bare Ru(0001) slab, (1,3-cyclohexadiene)(p-cymene)ruthenium adsorbed on a full inhibitor layer of butanethiol (bound by BuSH → C4H9S* + ½ H2; 5.7 per nm²), less one molecule per cell,, 1.57 nm² surface unit cell; transition-state theory on rev-vdW-DF2//r2SCAN+rVV10 (remark: not checked against measurements; with estimated vibrations); log10(k_des/s⁻¹) for molecular desorption at 150 °C: 11.6
amorphous SiO2 with 4.1 OH per nm², MoCl5 adsorbed on a full inhibitor layer of dichlorodimethylsilane (bound by SiMe2Cl2 + H* → SiC2H6Cl* + HCl; 2.8 per nm²), 1.45 nm² cell; transition-state theory on r2SCAN+rVV10 (remark: not checked against measurements; one patch of a glass that a learned potential made; the slab has a lower form; with estimated vibrations); log10(k_des/s⁻¹) for molecular desorption at 250 °C: 12.9
bare W(110), bis(cyclopentadienyl)dimethylhafnium adsorbed on a full inhibitor layer of butanal (bound by butanal → C4H7O* + ½ H2; 4.0 per nm²), 1.48 nm² cell; transition-state theory on optB88-vdW//r2SCAN+rVV10 (remark: not checked against measurements; with estimated vibrations); log10(k_des/s⁻¹) for molecular desorption at 150 °C: 11.4; log10(k_des/s⁻¹) for molecular desorption at 250 °C: 12.7
bare Cu(111) slab, tricarbonyl(trimethylenemethane)ruthenium adsorbed on a full inhibitor layer of benzotriazole (bound by benzotriazole → C6H4N3* + ½ H2; 4.7 per nm²), less one molecule per cell,, 1.48 nm² surface unit cell; transition-state theory on optB88-vdW//r2SCAN+rVV10 (remark: not checked against measurements; with estimated vibrations); log10(k_des/s⁻¹) for molecular desorption at 150 °C: 10.1; log10(k_des/s⁻¹) for molecular desorption at 250 °C: 11.6; log10(k_des/s⁻¹) for molecular desorption at 350 °C: 12.5
amorphous Si3N4 surface with 4.3 NH2 nm⁻² and 4.3 NH nm⁻², tricarbonyl(trimethylenemethane)ruthenium adsorbed on a full inhibitor layer of 2,2,6,6-tetramethyl-3,5-heptanedione (enol) (bound by Hthd + NH2* → C11H19O2* + NH3; 1.7 per nm²), 1.16 nm² surface unit cell; transition-state theory on r2SCAN+rVV10 (remark: not checked against measurements; one patch of a glass that a learned potential made; the slab has a lower form; with estimated vibrations); log10(k_des/s⁻¹) for molecular desorption at 150 °C: 12.6